DFT results

When marcasite FeS2 (uniaxial strain ε = +0.8% along [001]) is calculated with LDA, the energy relative to the unstrained cell is 0.712 meV/atom and the uniaxial stress, positive in tension is 2.368 GPa.

We ran PET-OMAD-S (machine-learned potential) on tetragonal Ni2Cu3 in I4/mmm, No. 139 (uniaxial strain ε = +3% along [110]) and found that its energy relative to the unstrained cell is 2.895 meV/atom and its uniaxial stress, positive in tension is 3.023 GPa.

When trigonal In6PAs3Sb2 in P3m1, No. 156 (ε_biax = -2.4% in the (0001) plane) is calculated with r2SCAN (remark: doubtful), the energy relative to the unstrained cell is 9.268 meV/atom.

We ran GFN1-xTB (tight binding) on tetragonal Ti3NbN4 in P4/mmm, No. 123 (uniaxial strain ε = +1.2% along [110]) and found that its energy relative to the unstrained cell is 1.362 meV/atom and its uniaxial stress, positive in tension is 3.836 GPa.

When cubic BaTiO3 in Pm-3m (+1.8% shear strain between [110] and [001]) is calculated with LDA, the energy relative to the unstrained cell is 1.641 meV/atom and the shear stress is 2.390 GPa.

We ran PET-OMat-S (machine-learned potential) on Al3PAs2 in Cmc21 (-1.5% uniaxial strain along [010]) and found that its energy relative to the unstrained cell is 1.825 meV/atom and its uniaxial stress, positive in tension is -1.708 GPa.

When Zr2CS MAX phase (+2.4% (11-20) biaxial strain, out-of-plane dimension fixed) is calculated with PET-OMAD-S (machine-learned potential), the energy relative to the unstrained cell is 19.75 meV/atom and the mean in-plane stress, positive in tension is 8.282 GPa.

When LiBaGaP2 in I-4m2 (-2% uniaxial strain along [001]) is calculated with MACE-MPA-0 (machine-learned potential), the energy relative to the unstrained cell is 1.726 meV/atom and the uniaxial stress, positive in tension is -1.238 GPa.

We ran PET-OMat-S (machine-learned potential) on Mn2SeTe in Cm (-2% biaxial strain in the (010) plane) (remark: doubtful) and found that its energy relative to the unstrained cell is 3.586 meV/atom and its mean in-plane stress, positive in tension is -0.992 GPa.

We ran SCAN on rock-salt ScN in Fm-3m, No. 225 (ε_biax = -1.5% in the (001) plane) and found that its energy relative to the unstrained cell is 10.16 meV/atom and its mean in-plane stress, positive in tension is -8.873 GPa.

When monoclinic Pb6SSe2Te3 in C2, No. 5 (ε_biax = +2.4% in the (100) plane) is calculated with GFN1-xTB (tight binding), the energy relative to the unstrained cell is 7.171 meV/atom and the mean in-plane stress, positive in tension is 1.577 GPa.

We ran Vashishta (force field) on wurtzite InP in P63mc (-3% biaxial strain in the (11-20) plane) and found that its energy relative to the unstrained cell is 15.01 meV/atom and its mean in-plane stress, positive in tension is -2.934 GPa.

We ran PET-OMAD-S (machine-learned potential) on Mg3ZnO4 in P4/mmm (-4.5% uniaxial strain along [001], other dimensions held) and found that its energy relative to the unstrained cell is 20.93 meV/atom and its uniaxial stress, positive in tension is -17.01 GPa.

When a sheet of TaS2 (-1% biaxial strain in its plane) is calculated with SevenNet-0 (machine-learned potential), the energy relative to the unstrained cell is 1.948 meV/atom and the mean in-plane stress, positive in tension is -0.985 N/m.

We ran PBEsol on Ta2Nb3VN6 in P3m1 (+2% uniaxial strain along [1-100]) and found that its energy relative to the unstrained cell is 6.412 meV/atom and its uniaxial stress, positive in tension is 10.39 GPa.

We ran PBE on a sheet of Hg6Si2O7 (uniaxial strain εxx = +1.2%, x ∥ shortest lattice vector) and found that its energy relative to the unstrained cell is 0.046 meV/atom and its uniaxial stress, positive in tension is 0.138 N/m.

We ran PBE on In2Ga3As5 in R3m (-1% biaxial strain in the (0001) plane) and found that its energy relative to the unstrained cell is 2.092 meV/atom and its mean in-plane stress, positive in tension is -1.233 GPa.

We ran PET-OMat-S (machine-learned potential) on beta-ZnP2O6 (uniaxial strain ε = +0.5% along [010]) and found that its energy relative to the unstrained cell is 0.079 meV/atom and its uniaxial stress, positive in tension is 0.348 GPa.

We ran PET-OMAD-S (machine-learned potential) on rhombohedral Cd7S6Se in R3m, No. 160 (-1.5% (0001) biaxial strain, out-of-plane dimension fixed) and found that its energy relative to the unstrained cell is 4.852 meV/atom and its mean in-plane stress, positive in tension is -2.117 GPa.

When rhombohedral ordered Hg0.8Zn0.2S in R3m, No. 160 (ε_biax = -1.6% in the (10-10) plane) is calculated with PBE, the energy relative to the unstrained cell is 3.155 meV/atom and the mean in-plane stress, positive in tension is -1.245 GPa.

We ran PET-MAD-S 1.6 (machine-learned potential) on Ca2ZnN2 in I4/mmm (+1.6% biaxial strain in the (001) plane) and found that its energy relative to the unstrained cell is 4.179 meV/atom and its mean in-plane stress, positive in tension is 2.525 GPa.

When hexagonal WO3 in P6/mmm, No. 191 (uniaxial strain ε = +0.8% along [0001]) is calculated with PET-OMAD-S (machine-learned potential), the energy relative to the unstrained cell is 1.628 meV/atom and the uniaxial stress, positive in tension is 4.294 GPa.

When monoclinic ordered NiSi0.25Ge0.75 in Pm, No. 6 (ε_biax = -2% in the (001) plane) is calculated with PBE (remark: doubtful), the energy relative to the unstrained cell is 8.893 meV/atom.

When monoclinic Sc3InGa2N6 in Cm, No. 8 (ε_biax = +0.75% in the (001) plane) is calculated with MACE-MPA-0 (machine-learned potential), the energy relative to the unstrained cell is 1.046 meV/atom and the mean in-plane stress, positive in tension is 1.986 GPa.